DFT results

Crystal  Space group  System  Functional  Remark  Energy of formation for net charge 0 with the electron chemical potential at the VBM [eV]  Energy of formation for net charge -1 with the electron chemical potential at the VBM [eV]
FK5O13Si4Y2  No. 11  K vacancy, lattice site 2e (0.3, 0.25, 0.49), growth environment where the defect forms most readily  r2SCAN with HSE06 band edges  further charges may be stable  1.11  2.50